Formula	Symmetry	System	Theory	Formation energy per atom [eV atom⁻¹]
cubic Ba₄Ge	Pm3̄m	-	r2SCAN	-0.24
tetragonal Pb₂InCl₅	I4/mcm	-	r2SCAN+rVV10	-1.33
orthorhombic LaSnI₅	Cmcm	-	r2SCAN+rVV10	-1.15
orthorhombic Th₂(CN₂)N₂	Cmce	-	PBEsol	-1.32
rhombohedral PoSe₂	R3̄m	-	r2SCAN+rVV10	-0.13
tetragonal CaSc₂TlC	P4/mmm	-	r2SCAN	-0.46
monoclinic Na₅H(OH)₄	Cm	-	r2SCAN	-1.24
AgNbI2Cl6	P-1	no spin	optB86b-vdW	-0.96
orthorhombic La₂Ni₂Sn	Immm	-	r2SCAN	-0.53
orthorhombic Be₃AsP	I2₁2₁2₁	-	r2SCAN+rVV10	-0.25
triclinic CoRu₂Ga₃Ge₂	P1̄	-	PBE	-0.30
monoclinic HgI₄	C2/c	-	r2SCAN+rVV10	-0.13
monoclinic La₂AlSiH₃	Pm	-	PBEsol	-0.68
hexagonal TbAuSi	P6₃mc	-	r2SCAN	-0.92
TiSi2-type TiGe₂	-	-	r2SCAN+rVV10	-0.43
trigonal SrMg₂As₂	P3̄m1	-	r2SCAN+rVV10	-1.16
Rb2AuBi	Cmcm	-	r2SCAN+rVV10	-0.48
tetragonal ThSnTe	P4/nmm	-	r2SCAN	-1.13
cubic Ac₄In₃	I4̄3d	-	PBE	-0.32
La4SiTe3	I4/mmm	-	r2SCAN+rVV10	-1.62
monoclinic B₂SO₆	C2	-	r2SCAN+rVV10	-1.97
cubic LiOs₂Si	Fm3̄m	-	r2SCAN	-0.08
ZnGa2Te4	P-42m	-	r2SCAN	-0.46
monoclinic LiYSe₂	Cm	-	r2SCAN+rVV10	-1.95
cubic Li₂PtSn	F4̄3m	-	r2SCAN	-0.69
monoclinic Rb₂GeS₃	C2/m	-	r2SCAN	-1.12
orthorhombic LiVAs	Pnma	-	r2SCAN	-0.57
cubic ScNiAs	F4̄3m	-	PBEsol	-1.04
tetragonal RbLi₂LaF₆	P4/mmm	-	r2SCAN	-3.63
orthorhombic Cs₂Pd₃S₄	Fmmm	-	r2SCAN+rVV10	-0.90
trigonal MgSc₂S₄	P3̄m1	-	r2SCAN	-1.99
monoclinic ordered Cs₀.₅K₀.₅LaO₂	Pm	-	PBEsol	-2.61